Crystal; Space group; Method; Least principal strain coefficient in a field along the polar axis [pC/N]; Largest coupling of a shear thickness vibration [%]; Largest transverse coefficient e31,f of a clamped film [C/m²]; Largest harvesting figure e31,f²/ε [GPa]
Mg3Ge9B36C; R3m; PBEsol; -0.7; 2.1; 0.28; 0.3
brownmillerite Sr2In2O5; Ima2, No. 46; PBEsol; -7.5; 7.0; 1.02; 7.1